Calculated properties

HSE06 on r²SCAN geometries predicts that an O atom (bonded to 1 In and 2 Ga; 3.66 Å from the defect) at an O vacancy (charge 0; the missing O was bonded to 2 In and 1 Zn; nearest metals In at 1.6 Å, In at 1.9 Å, Zn at 3.4 Å, Zn at 3.4 Å and Zn at 3.5 Å) in low-density non-crystalline InGaZnO4 (mass density 5.53 g/cm³) (remark: such values missed their lab check; a learned potential made the glass) has a ¹⁷O C_Q of 5.87 MHz.